{"compound": "hydroxylated α-Al2O3(0001), with 15.3 bridging OH per nm²", "system": "surface O atom (bonded to H and 2 Al, and to W of the adsorbate; donating 2 H bonds to O; level with the adsorbate-free surface's top heavy atom; one of 2 alike) beside the adsorbed product of the step O-H* + W(NtBu)2(NMe2)2 → O-W(NtBu)2(NMe2)* + HNMe2, coverage 0.73 per nm²", "method": "r2SCAN ΔSCF on r2SCAN+rVV10 geometries", "remark": "its lab check passed, but had no case like this; the product may have lower forms", "core-level O 1s binding energy (from the vacuum level of the adsorbate-free surface, calibrated to one measured line) [eV]": 535.53, "core-level O 1s binding-energy shift (relative to the substrate's own line) [eV]": 1.29, "initial-state part of the O 1s shift (relative to the substrate's own line) [eV]": 0.94, "final-state (screening) part of the O 1s shift (relative to the substrate's own line) [eV]": 0.35}
{"compound": "amorphous In-Ga-Zn oxide (In:Ga:Zn = 2:1:3)", "system": "O atom (bonded to 2 In and 2 Zn; 3.49 Å from the defect) at an O vacancy (charge 0; the missing O was bonded to 2 In, 1 Ga and 1 Zn; nearest metals In at 2.3 Å, In at 2.4 Å, Zn at 2.5 Å, Ga at 3.0 Å and Zn at 3.2 Å)", "method": "r2SCAN", "remark": "not checked against measurements; a learned potential made the glass; with the core hole its sign may differ", "initial-state O 1s binding-energy shift (relative to its element's mean in the defect-free film) [eV]": -0.37, "initial-state O 1s binding-energy shift (relative to the same atom without the defect) [eV]": 0.05}
{"compound": "GaN", "system": "B_Ga–Be_Ga, charge 0, spin 1/2, about Cs symmetry, nucleus: N with 1 B at 1.67 Å and 3 Ga at 1.98 to 2.00 Å, 2.51 Å from the atom with the most spin", "method": "r2SCAN on HSE06 geometries", "remark": "in a test radical the isotropic part was over 25% off the all-electron value", "isotropic ¹⁴N hyperfine coupling a [MHz]": 18.8, "axial ¹⁴N hyperfine coupling b (A∥ = a + 2b) [MHz]": 4.96}
{"compound": "a single Mg adatom at an A step (with a square microfacet) of Ti(0001)", "method": "transition-state theory on RPBE with PBEsol's prefactor", "remark": "the same calculation in r2SCAN+rVV10 missed its lab check on barriers", "rate per path of hopping along the step's foot (25 °C) [s⁻¹]": 1.4e+10, "rate per path of hopping along the step's foot (100 °C) [s⁻¹]": 4e+10, "rate per path of hopping along the step's foot (250 °C) [s⁻¹]": 1.4e+11}
{"compound": "monoclinic ZrO2", "space_group": "P21/c", "system": "La on Zr's site next to La on Zr's site, charge -1, spin 1/2, about C1 symmetry, nucleus: O with 2 Zr at 2.09 to 2.15 Å and 2 La at 2.39 to 2.40 Å, 2.52 Å from the atom with the most spin", "method": "HSE06", "remark": "this charge is never the stable one", "isotropic ¹⁷O hyperfine coupling a [MHz]": -7.10, "axial ¹⁷O hyperfine coupling b (A∥ = a + 2b) [MHz]": -8.87, "net spin on the atom (in its Voronoi cell) [electrons]": 0.048, "net s spin on the atom (in its PAW sphere) [electrons]": 0.001, "net p spin on the atom (in its PAW sphere) [electrons]": 0.044}
{"compound": "ZrC", "space_group": "Fm-3m, #225", "system": "vacancy-mediated migration of Au, on C's site, paired with a vacancy of C, rich limits set by the pure elements or spontaneous vacancies, ignoring other compounds", "method": "optB86b-vdW on r2SCAN geometries", "remark": "the same calculation in r2SCAN missed its lab check; diffusion in real samples may be far faster", "activation energy of diffusion with equilibrium vacancies (Zr-rich) [eV]": 3.35, "activation energy of diffusion with equilibrium vacancies (C-rich) [eV]": 4.54}
{"compound": "Hf(NH3)Cp adsorbed on Hf/N-terminated HfN(100)", "method": "RPBE//rev-vdW-DF2", "remark": "the same calculation in rev-vdW-DF2 missed its lab check; some starts fell apart, so it may be short-lived", "formation energy (against Hf(s), CH4(g), NH3(g) and H2(g)) [eV]": 6.34}
{"compound": "amorphous indium gallium zinc oxide with an atomic ratio of In:Ga:Zn = 1:3:6", "system": "Ga atom (with a share of the trapped electrons; neighbours O at 1.87, 1.89 and 2.01 Å; nearest metal Zn at 2.66 Å; 1.46 Å from the defect) at an O vacancy with one H 2.3 Å away (charge -1; as H on metal; the missing O was bonded to 1 Ga and 3 Zn; the metals nearest to the vacant site are Ga at 1.5 Å, Zn at 1.7 Å, Zn at 1.7 Å, Zn at 2.6 Å and In at 3.4 Å)", "method": "HSE06 ΔSCF on r2SCAN geometries", "remark": "not checked against measurements; a learned potential made the glass; metals trap two of the electrons, and in HSE06 such forms are almost never as stable as charge +1; without the cell's charged background, about 0.2 eV higher per unit of positive charge", "core-level Ga 2p binding-energy shift (relative to its element's mean in the defect-free film) [eV]": -0.46}
{"compound": "SiF3-NHSiH3 + H2O reaction in aqueous solution (Si–N cleavage, silicon nitride cluster model)", "system": "4 further explicit waters, in pure water, associative path", "method": "ωB97M-V/SMD//B3LYP-D4", "remark": "this method missed its lab check; the change with temperature is unreliable; rough, as its top isn't a saddle; ωB97M-V's Si-N barriers are far below those from measured etch rates", "Gibbs energy barrier at 80 °C (largest rise from the reactants or any minimum reached first) [kJ/mol]": 32.6, "log10 of the Eyring rate per bond in s⁻¹ (80 °C, in pure water)": 8.0, "Gibbs energy barrier at 160 °C (largest rise from the reactants or any minimum reached first) [kJ/mol]": 46.5, "log10 of the Eyring rate per bond in s⁻¹ (160 °C, in pure water)": 7.4}
{"compound": "single Na atom adsorbed on TiN(111) with a complete O overlayer at the bulk-continuation N sites", "method": "transition-state theory on RPBE with r2SCAN+rVV10's prefactor", "remark": "the same calculation in r2SCAN+rVV10 missed its lab check on barriers; an idealized termination", "rate per path of hopping in the easiest direction (25 °C) [s⁻¹]": 3.2e+10, "rate per path of hopping in the easiest direction (100 °C) [s⁻¹]": 8.3e+10}
{"compound": "monoclinic HfO2", "space_group": "P21/c, #14", "system": "Lu_Hf–Zr_Hf, charge 0, spin 1/2, about C1 symmetry, nucleus: O with 3 Hf at 2.04 to 2.17 Å, 2.7 Å from the atom with the most spin", "method": "HSE06", "net p spin on the atom (in its PAW sphere) [electrons]": 0.064}
{"compound": "amorphous In-Ga oxide (In:Ga = 1:1)", "system": "O atom (bonded to 1 In and 2 Ga; 2.77 Å from the defect) at an O vacancy holding one H (charge -1; as H on metal; the missing O was bonded to 1 In and 2 Ga; nearest metals Ga at 2.0 Å, Ga at 2.2 Å, In at 2.3 Å, In at 2.8 Å and In at 3.5 Å)", "method": "r2SCAN", "remark": "such values missed their lab check; a learned potential made the glass; metals trap two of the electrons, and in HSE06 such forms are almost never as stable as charge +1; includes a lasting rearrangement of the glass", "quadrupole coupling C_Q of ¹⁷O [MHz]": -5.21, "field-gradient asymmetry η": 0.89}
{"compound": "amorphous oxide of Ga and Zn in the atomic ratio 5:1", "system": "O atom (bonded to 3 Ga; 2.81 Å from the defect) at interstitial H (charge -1; as a hydroxyl; nearest metals Ga at 2.4 Å, Zn at 2.5 Å, Zn at 2.5 Å, Ga at 2.6 Å and Ga at 2.7 Å)", "method": "HSE06 on r2SCAN geometries", "remark": "such values missed their lab check; a learned potential made the glass; metals trap two of the electrons; includes a lasting rearrangement of the glass", "quadrupole coupling C_Q of ¹⁷O [MHz]": 6.02}
{"compound": "AuAl2", "space_group": "Fm-3m, #225", "system": "vacancy-mediated migration of Pt, starting from Pt on Al's site and a vacancy of Al, whose lowest pair has Pt moved to Au's site", "method": "RPBE on r2SCAN geometries", "remark": "not checked against measurements; activation energies built on it missed their lab check", "migration barrier (in all three dimensions) [eV]": 1.37, "top of the highest hop in which the guest moves (above the lowest guest-vacancy pair) [eV]": 1.37}
{"compound": "AlN", "system": "Sb_N, net spin 0 μB at charge +4 and 1 μB at charge +3, in a metastable form at charge +3", "method": "DD-r2SCAN", "remark": "one charge is never the lowest (negative U); the spin is unsure; a lower electronic state was found; an unsure charge correction; such values missed their lab check", "relaxation energy (charge +4, from the geometry of charge +3) [eV]": 0.93, "Huang Rhys factor (charge +4, from the geometry of charge +3)": 36, "effective phonon energy (charge +4, along the +4/+3 configuration coordinate) [meV]": 21, "relaxation energy (charge +3, from the geometry of charge +4) [eV]": 1.59, "Huang Rhys factor (charge +3, from the geometry of charge +4)": 71, "effective phonon energy (charge +3, along the +4/+3 configuration coordinate) [meV]": 20}
{"compound": "cyclo[C(CH)CCCHCH(O)]_ads → cyclo[C(CH)CCCCH(O)]_ads + H_ads at the iridium (100) surface", "method": "rev-vdW-DF2", "remark": "this method missed its lab check", "activation barrier from the adsorbed reactant [eV]": 0.97}
{"compound": "amorphous oxide of In and Ga in the atomic ratio 2:1", "system": "O atom (bonded to 4 In; 3.69 Å from the defect) at an O vacancy holding one H (charge +1; as H on metal; the missing O was bonded to 2 In and 1 Ga; nearest metals Ga at 1.9 Å, In at 2.1 Å, In at 2.7 Å, In at 3.3 Å and In at 3.5 Å)", "method": "r2SCAN", "remark": "not checked against measurements; a learned potential made the glass; without the cell's charged background, about 0.2 eV higher per unit of positive charge; with the core hole its sign may differ", "initial-state O 1s binding-energy shift (relative to its element's mean in the defect-free film) [eV]": 0.07, "initial-state O 1s binding-energy shift (relative to the same atom without the defect) [eV]": 0.03}
{"compound": "SiH2I2* dissociation into SiHI2* and H* on Si-terminated Mo3Si(110) with 7.4 preadsorbed Br atoms per nm²", "system": "1.35 nm² cell", "method": "harmonic transition-state theory on optB88-vdW//rev-vdW-DF2", "remark": "the same calculation in rev-vdW-DF2 missed its lab check on clean surfaces' barriers; the layer rearranges into a higher form than its reference, and a lower one may exist; an adsorbed state may be short-lived; only an estimate, as no saddle converged", "log10 of the backward rate constant in s⁻¹ (300 °C, per site at unit coverages)": 11.0}
{"compound": "cubic In2O3", "system": "Si_In–Zn_In, charge +1, spin 1/2, on the In site with 6 O at a mean 2.19 Å and the In site with 6 O at a mean 2.19 Å, about C1 symmetry, nucleus: In with 6 O at 2.14 to 2.41 Å, 2.19 Å from the atom with the most spin", "method": "r2SCAN on HSE06 geometries", "remark": "a lower, rearranged state exists", "quadrupole coupling eQVzz/h of ¹¹⁵In [MHz]": 197, "net spin on the atom (in its Voronoi cell) [electrons]": -0.003}
{"compound": "GaAs", "system": "Si_As–Si_As, charge -1, spin 1/2, about C2v symmetry, nucleus: As with 4 Ga at 2.44 to 2.48 Å, 4.01 Å from the atom with the most spin, mean of 4 alike", "method": "HSE06", "remark": "probably depends on the cell's size", "quadrupole coupling eQVzz/h of ⁷⁵As [MHz]": -12.0, "field-gradient asymmetry η": 0.34, "net spin on the atom (in its Voronoi cell) [electrons]": 0.015, "net p spin on the atom (in its PAW sphere) [electrons]": 0.009}
{"compound": "WSe2", "system": "recoil event initiated on the selenium sublattice, 2H polytype, bonded to 3 W, 150-atom cell at 0 K, at r2SCAN+rVV10's lattice, kicked along [-1 0.24 0.76 0.03], 38° from pointing at a bonded neighbour, on a line that passes 1.0 Å from the Se atom 3.1 Å ahead, one trajectory after a recoil of 27.1 eV", "method": "r2SCAN molecular dynamics", "number of vacant Se sites left": 1, "number of vacant W sites left": 0.00, "number of atoms left out of place (interstitial, shifted or on another element's site)": 1, "number of atoms that took a like atom's site": 0.00, "final distance of the struck atom from its site [Å]": 7.6}
{"compound": "SiH3N(CH3)2 on Si-terminated tetragonal WSi2(112) with 4.0 N(CH3)2 nm⁻² preadsorbed", "system": "1.24 nm² cell", "method": "rev-vdW-DF2", "C-N bond length within the adsorbate [Å]": 1.45, "N-Si bond length within the adsorbate [Å]": 1.72, "longest Si-H bond length within the adsorbate [Å]": 1.51}
{"compound": "bare rutile TiO2(110)", "system": "ordered monolayer of the carboxylic acid C7H6O2 (R-COOH → RCOO* + H*, R = phenyl, H* on a surface anion)", "method": "rev-vdW-DF2", "remark": "this kind of calculation missed its lab check; sensitive to the slab's thickness; at one density or more, not every molecule is bonded to the surface; at one density or more, protons moved, so the layer isn't quite the equation's product", "packing density with the lowest energy per molecule (out of 2.61, 3.49 and 5.23) [molecules/nm²]": 2.61}
{"compound": "H-covered Ge(001)-2×1", "system": "reaction H* + H* → H2(g) (recombinative desorption) at neighbouring atoms of two dimers in one row (Ge-H and Si-H), 2.56 nm² cell", "method": "r2SCAN+rVV10", "remark": "not checked against measurements", "reaction energy (to the separated products) [eV]": 1.98, "reaction energy (to the adsorbed products, before desorption) [eV]": 1.93, "desorption energy of the gaseous product [eV]": 0.05}
{"compound": "the aqueous cleavage of the Si-P bond of Si(OH)3-PH2 (a cluster model of phosphorus-doped silicon) by HF", "system": "3 further explicit waters, etchant at 1 mol/L, associative path", "method": "ωB97M-V/SMD//B3LYP-D4", "remark": "this method missed its lab check", "gas-phase electronic part of the Gibbs energy barrier at 25 °C [kJ/mol]": -5.1, "continuum solvation part of the Gibbs energy barrier at 25 °C [kJ/mol]": 1.2, "zero-point part of the Gibbs energy barrier at 25 °C [kJ/mol]": 10.8, "thermal enthalpy part of the Gibbs energy barrier at 25 °C [kJ/mol]": -3.2, "entropic (-TΔS) part of the Gibbs energy barrier at 25 °C [kJ/mol]": 57.0}
{"compound": "amorphous SiO2 with 4.1 OH per nm²", "system": "etch step (*O)2SiF2 + ClF3(g) → (*O)SiF3 + *OClF2 (ClF3 breaking the Si-O back bond; once the site has reacted with 1 HF), at the Si that starts bonded to F at 1.57, F at 1.58, O at 1.60 and O at 1.61 Å, whose 1.61 Å bond breaks, 1.45 nm² cell", "method": "r2SCAN+rVV10", "remark": "one patch of a glass that a learned potential made; one site of one small amorphous model; the surface is metastable, as it has a lower form", "zero-point correction to the activation barrier (from the adsorbed state) [eV]": 0.00, "zero-point correction to the transition-state energy (relative to the separated reactants) [eV]": 0.02, "zero-point correction to the adsorption energy before reaction [eV]": 0.02, "zero-point correction to the reaction energy (from the separated reactants to the product) [eV]": 0.01}
{"compound": "Ta", "space_group": "Im-3m", "system": "Br trapped at a vacancy, Br next to 11 Ta", "method": "r2SCAN", "shortest Br-Ta distance [Å]": 2.65, "distance of Br from the nearest ideal Ta site (a vacated one) [Å]": 0.39}
{"compound": "dissociation of adsorbed SiH3CH3 into adsorbed CH3 and SiH3 on the Si-terminated (111) surface of C54 TiSi2 carrying 1.7 C6H6 per nm²", "system": "1.82 nm² cell", "method": "RPBE//rev-vdW-DF2", "remark": "not checked against measurements; an adsorbed state may be short-lived", "reaction energy (each species adsorbed separately) [eV]": 0.10}
{"compound": "amorphous Ga-Zn oxide (Ga:Zn = 1:1)", "system": "Ga atom (bonded to 4 O at 1.81 to 1.95 Å) (the higher in coupling of 2 such), defect-free, quenched sample 5", "method": "r2SCAN", "remark": "such values missed their lab check; a learned potential made the glass", "quadrupole coupling C_Q of ⁷¹Ga [MHz]": 25.8, "field-gradient asymmetry η": 0.24}
{"compound": "Ga3AlP4", "space_group": "P-43m, #215", "system": "Ti_Al, an ordered alloy, with the pure elements as reservoirs", "method": "HSE06", "remark": "a hybrid suits this metal reservoir poorly; not checked against measurements", "formation energy with Fermi level in mid gap [eV]": 0.74, "most stable charge with Fermi level in mid gap [e]": 0.00, "formation energy with Fermi level at valence band top (charge +1) [eV]": 0.03, "formation energy with Fermi level at valence band top (charge 0) [eV]": 0.74, "formation energy with Fermi level at valence band top (charge -1) [eV]": 2.40}
{"compound": "4H-SiC", "system": "C_Si–Sc_Si, 4H polytype, charge -1, on the Si site with 4 C at 1.88 to 1.89 Å", "method": "r2SCAN", "remark": "such values missed their lab check", "initial-state C 1s binding-energy shift from the perfect crystal (one atom 3.1 Å from the defect's centre) [eV]": 0.33, "initial-state C 1s binding-energy shift from the perfect crystal (one atom 3.4 Å from the defect's centre) [eV]": -0.09, "initial-state Si 2p binding-energy shift from the perfect crystal (one atom 3.5 Å from the defect's centre) [eV]": -0.52, "initial-state C 1s binding-energy shift from the perfect crystal (one atom 3.5 Å from the defect's centre) [eV]": -1.37, "initial-state Si 2p binding-energy shift from the perfect crystal (one atom 3.9 Å from the defect's centre) [eV]": -0.27, "initial-state Si 2p binding-energy shift from the perfect crystal (mean over 2 atoms 4.0 Å from the defect's centre) [eV]": -0.27}
{"compound": "HfF4(s)", "space_group": "C2/c", "system": "etch reaction HfF4(s) + 2 NH3(g) → HfF2(NH2)2(g) + 2 HF(g)", "method": "rev-vdW-DF2//r2SCAN+rVV10", "remark": "only r2SCAN+rVV10 has a lab check's verdict", "overall reaction energy per atom removed [eV]": 4.30}